We ran ωB97X-D3(BJ) on the pre-reaction complex of the gas-phase ligand exchange RuCl4 + SiH(CH3)3 → RuHCl3 + SiCl(CH3)3 (singlet state) and found that its additional inter-reactant Ru–Si bond distance is 3.09 angstrom, its Ru-Si Mayer bond order (extra bond between the reactants) is 0.18 and its net charge of the first reactant fragment from Hirshfeld population analysis is -0.14 e.